Calculated properties

According to r²SCAN, an O atom (bonded to 1 In, 2 Ga and 1 Zn at 1.84 to 2.25 Å) in glassy InGaZnO4 (defect-free, melt-quenched sample 1) (remark: such values missed their lab check; a learned potential made the glass) has a quadrupole coupling C_Q of ¹⁷O of -3.41 MHz and a field-gradient asymmetry η of 0.65.